First-principles data

AlN, substitutional Au impurity at the Al site, charge +1, 3 unpaired electrons, no free-carrier scattering, averaged over directions; PBEsol (partly with r2SCAN force constants) + T-matrix and Boltzmann transport (remark: the same calculation in r2SCAN missed its lab check on dopants that give free carriers; the defect's scattering is probably a little low; leaves out scattering by the defect's spin or reorientation; from a small supercell, whose images affect the defect strongly); lattice thermal conductivity κ$_{L}$ (300 K, 1e17 defects/cm³) 309 W m⁻¹ K⁻¹; lattice component of the thermal conductivity at room temperature with 1 × 10¹⁸ defects per cm³ 293 W m⁻¹ K⁻¹; κ$_{ph}$ (T = 300 K, n$_{def}$ = 1 × 10¹⁹ cm⁻³) 236 W m⁻¹ K⁻¹; lattice thermal conductivity at room temperature for a defect concentration of 1 × 10²⁰ cm⁻³ 107 W m⁻¹ K⁻¹; κ$_{lat}$(300 K) at a defect concentration of 1×10²¹ cm⁻³ 24.2 W m⁻¹ K⁻¹
C in Fd-3m, Pd on C's site, charge +2, no free-carrier scattering; r2SCAN + T-matrix and Boltzmann transport (remark: this method missed its lab check on dopants that give free carriers; rough, as it's largely extrapolated to long waves); κ$_{lat}$(300 K) at a defect concentration of 1×10²¹ cm⁻³ 127 W m⁻¹ K⁻¹
3C-SiC in F-43m, Ag on Si's site, neutral, 3 unpaired electrons, 1e20 defects/cm³; PBEsol (partly with r2SCAN force constants) + T-matrix and Boltzmann transport (remark: the same calculation in r2SCAN missed its lab check; leaves out scattering by the defect's spin or reorientation; may not be converged in the phonon mesh; from a small supercell, whose images affect the defect strongly); lattice thermal conductivity (T = 300 K, boundary mean free path Λ$_{b}$ = 20 nm) 29.4 W m⁻¹ K⁻¹; lattice thermal conductivity (T = 300 K, boundary mean free path Λ$_{b}$ = 100 nm) 64.1 W m⁻¹ K⁻¹; lattice thermal conductivity (T = 300 K, boundary mean free path Λ$_{b}$ = 1000 nm) 102 W m⁻¹ K⁻¹
GaN, substitutional Ag impurity at the Ga site, charge -2, no free-carrier scattering, 1e20 defects/cm³; HSE06 (partly with r2SCAN force constants) + T-matrix and Boltzmann transport (remark: the same calculation in r2SCAN missed its lab check on dopants that give free carriers; the defect's scattering is probably a little low); phonon thermal conductivity normal to the c-axis at room temperature 97.6 W m⁻¹ K⁻¹; lattice thermal conductivity along the c axis at room temperature 92.8 W m⁻¹ K⁻¹